First-principles data

- Ba5Sb2OSe (space group P4/mmm): DD-RSH-CAM calculated band gap Eg 1.33 eV
- Ir5ZnAl4 (space group P4/mmm): PET-MAD-S 1.6 (machine-learned potential) wavenumber of the lowest-lying optical phonon at the Brillouin zone centre (negative if imaginary) 62.39 cm⁻¹
- ordered Mg0.5Hg0.25Zn0.25Te0.5Se0.5 (space group Pmm2): r²SCAN average distance between Se and its 4 nearest neighbours 2.609 Å
- Sn4CdPbS2Te4 (space group Cm): GGA-PBEsol average volume per atom 28.1 Å3/atom
- CuAgCl2 (space group P-4m2): MGGAC calculated lowest direct band-gap energy E_dir 0.799 eV
- Ta3TiCN3 (space group Pm): PET-OMAD-S (machine-learned potential) G_Hill 172.5 GPa, aggregate Young's modulus Y (VRH) 430.3 GPa, Hill-averaged Poisson ratio 0.247, longitudinal sound velocity vl (polycrystalline) 6.358 km/s, transverse sound velocity vt of the polycrystalline aggregate 3.685 km/s, θD from elastic constants 555.4 K
- RbBrF2 (space group P63/mmc), (0001)-plane biaxial strain: -2%: revTPSS calculated lowest direct band-gap energy E_dir 3.079 eV
- ordered Sn0.5Si0.5O2 (space group Cmmm), uniaxial [001] strain of -1%: HSE06 calculated band gap Eg 4.16 eV
- L12 TaCo3 (space group Pm-3m), (001)-plane biaxial strain: +1.5%: GGA-PBEsol wavenumber of the lowest-lying optical phonon at the Brillouin zone centre (negative if imaginary) 164.1 cm⁻¹
- In5GaAs3PSb2 (space group P1), (010)-plane biaxial strain: -2.4%: r²SCAN wavenumber of the lowest-lying optical phonon at the Brillouin zone centre (negative if imaginary) 40.27 cm⁻¹
- Zr3Sc3Ru2Au4 (space group I4/mmm): TM ΔHf -0.60 eV per atom
- Ru2Ir2Co (space group Immm): PET-OMat-S (machine-learned potential) wavenumber of the lowest-lying optical phonon at the Brillouin zone centre (negative if imaginary) 108.0 cm⁻¹